DFT results

Calculations on a sheet of InS with DFT (PBEsol) yield a mean nearest-neighbor separation of 2.514 Å, a vertical height h between the lowest and highest atoms of 5.156 Å, a cell length a of 3.832 Å and a mean S-site bond distance (CN = 3) of 2.514 Å.